DFT results

## SiS2, (010)-cut slab, t ≈ 12 Å, outermost S atoms replaced with Te
WC results
valence band maximum below the vacuum level: 5.76 eV

## TiS (space group I41md), (110) surface, 11.3 Å film
HSE06 hybrid DFT results
valence band maximum below the vacuum level: 3.29 eV

## antifluorite Li2O, (311) surface, 18.0 Å thick film
HSE06 hybrid DFT results
valence band maximum below the vacuum level: 5.13 eV

## In2ScYN4 (space group I-4m2), (100) surface, 4.7 Å thick film
vdW-DF3-opt1 results
valence band maximum below the vacuum level: 4.21 eV

## MnTlCs2Cl6 (space group Fm-3m), (110) surface, 7.5 Å thick film
r2SCAN meta-GGA results
valence band maximum below the vacuum level: 6.03 eV

## Cu2CdSiS2Te2 (space group Fmm2), (110) surface, 14.4 Å film
DFT-LDA results
valence band maximum below the vacuum level: 5.07 eV

## InGaP2 (space group Cm), (010) surface, 8.0 Å film
HSE06 hybrid DFT results
valence band maximum below the vacuum level: 5.74 eV

## Al4GaAsSb4 (space group R3m), (11-20) surface, 4.3 Å thick film
HSE06 hybrid DFT results
valence band maximum below the vacuum level: 5.62 eV

## MgO (space group P63mc), (10-10) surface, 11.3 Å film
HSE06 hybrid DFT results
valence band maximum below the vacuum level: 5.93 eV
expt.: MgO (Fm-3m): ionisation energy = 9.1 eV (UPS)

## TlYGeBr6 (space group P312), (11-20) surface, 10.8 Å thick film
HSE06 hybrid DFT results
valence band maximum below the vacuum level: 7.01 eV

## Cu2TeBr6 (space group R-3), two-dimensional crystal, 2-layer
r2SCAN+rVV10 results
valence band maximum below the vacuum level: 5.97 eV

## Ca2HgBr6 (space group C2/m), sheet, 1 layer
r2SCAN+D3(BJ)-ATM results
valence band maximum below the vacuum level: 7.49 eV

## Tl5F3Br2 (space group C2/m), (010) surface, 4.3 Å film
HSE03+SOC results
valence band maximum below the vacuum level: 5.68 eV

## Ga4SiO8 (space group C2/m), (001) surface, 15.1 Å thick film
r2SCAN meta-GGA results
valence band maximum below the vacuum level: 6.94 eV

## SnBr2 (space group P-3m1), two-dimensional crystal, layer count 1
MS2 results
valence band maximum below the vacuum level: 6.57 eV

## RhPdSe3 (space group R-3), (10-10) surface, 3.7 Å thick film
optB88-vdW results
valence band maximum below the vacuum level: 5.15 eV

## Cs3ClBr2 (space group P-3m1), (10-10) surface, 4.3 Å film
r2SCAN meta-GGA results
valence band maximum below the vacuum level: 5.19 eV

## Cd2RaAs2 (space group P-3m1), (11-20) surface, 9.1 Å thick film
HSE06 hybrid DFT results
valence band maximum below the vacuum level: 4.01 eV

## SbSeO (space group C2), sheet, 4 layers
rev-vdW-DF2 results
valence band maximum below the vacuum level: 5.08 eV

## AlIn2N3 (space group I-4m2), (100) surface, 10.1 Å thick film
HSE12 results
valence band maximum below the vacuum level: 6.04 eV

## In2Sc2YN5 (space group I4/mmm), (110) surface, 9.3 Å thick film
HSE06 hybrid DFT results
valence band maximum below the vacuum level: 4.28 eV

## Zr2HfS3Te3 (space group P1), two-dimensional crystal, layer count 1
rVV10 results
valence band maximum below the vacuum level: 5.17 eV

## Sb3AsSe6 (space group P21/m), sheet, 1 layer
HSE06+D3 results
valence band maximum below the vacuum level: 5.39 eV

## MnMgRbCl6 (space group C2), (100) surface, 13.0 Å thick film
HSE06 hybrid DFT results
valence band maximum below the vacuum level: 7.98 eV